crystal  space group  system  theory  remark  ⁶⁷Zn Fermi contact parameter a [MHz]  Zn-67 anisotropic HFCC A_dip (A∥ = A_iso + 2A_dip) [MHz]
wurtzite ZnO  P63mc  vacancy of O next to a vacancy of Zn, charge +2, spin 1, about Cs symmetry, nucleus: Zn with 4 O at 1.94 to 2.01 Å, 2.01 Å from the atom with the most spin, mean of 2 alike, the higher in isotropic coupling's size of 2 such  r²SCAN on HSE06 geometries  the isotropic part lacks core polarization  -10.4  1.38